Simulation summary

Calculations on NiPt5Zn6 [P2/m] with r²SCAN yield a PDOS(E_F) of nickel 3d orbitals per eV per atom of Ni of 0.47, a PDOS(E_F) of platinum 5d orbitals per eV per atom of Pt of 0.16 and a PDOS(E_F) of zinc 3d orbitals per eV per atom of Zn of 0.008.